| formula | space group | case | functional | result |
|---|---|---|---|---|
| ZnPdLaGe2 | I-4m2 | (100)-oriented surface, 8.4 Å slab | DFT-PBEsol | surface energy 1.35 J/m² |
| CrNa2F4 | P21/c | - | vdW-DF-C09 | largest spin moment on one atom 3.667 μB |
| Mo2TiSe2Te4 | P3m1 | neutral missing Mo atom (VMo) (site 2 of 2), supercell of 36 atoms | r²SCAN+rVV10 | mean outward shift of the defect site's first shell of neighbours -0.061 Å; largest shift of a host atom 0.101 Å |
| hexagonal magnesium boron nitride | - | substitutional vanadium impurity at the Mg site (3-fold site), 1 of 24 replaced | PBE0 | theoretical gap between filled and empty levels 1.680 eV; net spin moment of the cell 3 μB; largest spin moment on one atom 2.007 μB |